{"compound": "Ca₂PtO₄", "space_group": "Cmmm, orthorhombic", "method": "RPA@r²SCAN", "E_form [eV per atom]": -2.18}
{"compound": "CsRbSrS₂O₈", "space_group": "R3m, rhombohedral", "system": "at the lattice parameters of CsRbSrSe₂O₈", "method": "r²SCAN+D3(BJ)", "remark": "without LO-TO splitting", "maximum zone-center phonon frequency (no LO-TO splitting) [cm-1]": 1161}
{"compound": "NaGeP", "space_group": "P3m1, trigonal", "method": "r²SCAN-L", "hole eff. mass (directional harmonic avg.) [m_0]": 0.498}
{"compound": "Rh₃Ni₂", "space_group": "C2/m, monoclinic", "method": "HSE06", "volume [Å³/atom]": 12.4}
{"compound": "Tl2AsF5", "space_group": "I4mm", "method": "PBEsol", "E_form [eV per atom]": -1.88}
{"compound": "Ca₂AuP", "space_group": "Fm3̄m, cubic", "method": "PBEsol", "calculated electronic band gap [eV]": 0.27}
{"compound": "TiMoRu₃Ir₃", "space_group": "P4mm, tetragonal", "method": "PET-OMat-S (machine-learned potential)", "elastic constant C44 [GPa]": 184.4, "polycrystalline Poisson's ratio ν (Hill average)": 0.270, "polycrystalline P-wave velocity [km s⁻¹]": 5.636, "polycrystalline shear wave velocity [km s⁻¹]": 3.166, "Debye temperature (elastic) [K]": 430.4}
{"compound": "Li₃TaSSe₃", "space_group": "R3m, rhombohedral", "method": "r²SCAN", "remark": "doubtful", "hole eff. mass (directional harmonic avg.) [m_0]": 1.714}
{"compound": "Co₂Ni₂GeSi", "space_group": "P4mm, tetragonal", "method": "PBEsol", "E_form [eV per atom]": -0.31}
{"compound": "Zr3S4Te2", "space_group": "P3m1", "method": "r²SCAN+D3(BJ)", "D(E) averaged from about 0.2 eV below to about 0.2 eV above E_F [states/eV per atom]": 0.204}
{"compound": "IrPt₅Ni₃", "space_group": "P31m, trigonal", "method": "PET-OMat-S (machine-learned potential)", "lowest zone-center optical phonon frequency (negative if imaginary) [cm-1]": 63.38}
{"compound": "Sn₅GeAs₆", "space_group": "Cm, monoclinic", "method": "r²SCAN+D3(BJ)", "volume [Å³/atom]": 27.2}